Calculated properties

Task: estimate the r2SCAN result for HfO2:Sc,Ta (3.12 and 3.12 cat%, respectively) in the monoclinic P21/c phase (zero stress, one Hf30ScTaO64 special quasirandom structure (SQS)) (remark: not checked against measurements).
Answer: energy difference from the polar Pca2_1 phase, E − E(Pca2_1) -62.2 meV per formula unit

Task: estimate the r2SCAN+rVV10 result for iron-doped Hf0.5Zr0.5O2, antipolar orthorhombic phase (Pbca), 12.5% of cation sites doped, 3.12% of oxygen sites vacant as compensation (zero stress, one Hf14Zr14Fe4O62 special quasirandom structure (SQS)) (remark: not checked against measurements).
Answer: energy difference from the polar Pca2_1 phase, E − E(Pca2_1) -3.4 meV per formula unit

Q: What does r2SCAN+rVV10 give for monoclinic (P21/c) HfO2 with Cd on 6.25% of the cation sites and compensating vacancies on 3.12% of the O sites (stress-free, one quasi-random Hf30Cd2O62 cell) (remark: not checked against measurements)?
A: The energy difference from the polar Pca2_1 phase, E − E(Pca2_1) is -31.7 meV per formula unit.

Task: estimate the LDA result for monoclinic (P21/c) HfO2 with Co on 9.38% of the cation sites and compensating vacancies on 4.69% of the O sites (stress-free, one quasi-random Hf29Co3O61 cell) (remark: not checked against measurements).
Answer: energy difference from the polar Pca2_1 phase, E − E(Pca2_1) -41.7 meV per formula unit

Q: What does PBEsol give for Al,Sc-codoped m-HfO2 (P21/c), 6.25% Al and 6.25% Sc per cation site, compensating V_O on 3.12% of O sites (zero stress, one Hf28Al2Sc2O62 special quasirandom structure (SQS)) (remark: not checked against measurements)?
A: The energy difference from the polar Pca2_1 phase, E − E(Pca2_1) is -54.6 meV per formula unit.

Task: estimate the PBEsol result for t-ZrO2:Ni (P42/nmc) with 6.25% Ni on the cation sublattice and 3.12% charge-compensating V_O on the O sublattice (zero stress, one Zr30Ni2O62 special quasirandom structure (SQS)) (remark: the same calculation in r2SCAN+rVV10 missed its lab check).
Answer: energy difference from the polar Pca2_1 phase, E − E(Pca2_1) -18.0 meV per formula unit

Task: estimate the HSE06 on r2SCAN+rVV10 geometries result for HfO2 with the monoclinic P21/c structure, Cd acceptors on 3.12% of the cation sublattice, O-site vacancies (1.56%) providing charge compensation (zero stress, one Hf31CdO63 special quasirandom structure (SQS)) (remark: not checked against measurements).
Answer: energy difference from the polar Pca2_1 phase, E − E(Pca2_1) -68.7 meV per formula unit

Task: estimate the HSE06 on r2SCAN+rVV10 geometries result for t-ZrO2:Be (P42/nmc) with 9.38% Be on the cation sublattice and 4.69% charge-compensating V_O on the O sublattice (zero stress, one Zr29Be3O61 special quasirandom structure (SQS)) (remark: the same calculation in r2SCAN+rVV10 missed its lab check; a more distorted form of the stress-free polar phase is lower; the tetragonal cell is distorted, and is tetragonal only on average).
Answer: energy difference from the polar Pca2_1 phase, E − E(Pca2_1) -103.5 meV per formula unit

Q: What does r2SCAN give for Al/F co-substituted tetragonal ZrO2 of space group P42/nmc, with Al on 6.25% of cation sites and F on 3.12% of anion sites (zero stress, one Zr30Al2O62F2 special quasirandom structure (SQS)) (remark: the same calculation in r2SCAN+rVV10 missed its lab check)?
A: The energy difference from the polar Pca2_1 phase, E − E(Pca2_1) is 5.2 meV per formula unit.

Q: What does r2SCAN give for monoclinic (P21/c) ZrO2 with Ta on 12.5% of the cation sites and N on 6.25% of the anion sites (stress-free, one quasi-random Zr28Ta4O60N4 cell) (remark: not checked against measurements)?
A: The energy difference from the polar Pca2_1 phase, E − E(Pca2_1) is -62.3 meV per formula unit.

Task: estimate the LDA result for antipolar orthorhombic (Pbca) Hf0.5Zr0.5O2 with In on 12.5% of the cation sites and Ta on 12.5% of the cation sites (stress-free, one quasi-random Hf12Zr12In4Ta4O64 cell) (remark: not checked against measurements).
Answer: energy difference from the polar Pca2_1 phase, E − E(Pca2_1) -15.4 meV per formula unit

Q: What does HSE06 on r2SCAN+rVV10 geometries give for tetragonal (P42/nmc) ZrO2 with Sn on 18.8% of the cation sites (stress-free, one quasi-random Zr26Sn6O64 cell) (remark: the same calculation in r2SCAN+rVV10 missed its lab check)?
A: The energy difference from the polar Pca2_1 phase, E − E(Pca2_1) is 20.7 meV per formula unit.